DFT results

Compound, Symmetry, Method, Remark, Total energy with respect to the rutile-type structure [meV per atom]
PbO2, Fm-3m, r2SCAN+D3(BJ), doubtful: it includes the strain energy of another functional's geometry, 104.4
TaO2, Fm-3m, RPA@r2SCAN, -, 188.5